First-principles data

At the hybrid DFT (HSE06) level, an O vacancy with 2 N replacing 2 neighboring O near the a-SiO2/a-InGaZnO4 interface (model 2) (0.5 Å into the amorphous InGaZnO4 from interface 2) (remark: one site in one model) shows a net magnetic moment (spin only) in charge state 0 of 0.00 μB.